{"compound": "4H-SiC", "system": "molybdenum-for-carbon substitution, 4H, C h-site, q = 0, off-site relaxed Mo, akin to an interstitial plus adjacent vacancy, n_def = 1 × 10^20 cm^-3", "method": "HSE06 (partly with r²SCAN force constants) + T-matrix and Boltzmann transport", "remark": "the same calculation in r2SCAN missed its lab check; from a small supercell, whose images affect the defect strongly", "phonon thermal conductivity normal to the c-axis at room temperature [W/m-K]": 150, "κph(300 K) along c [W/m-K]": 136}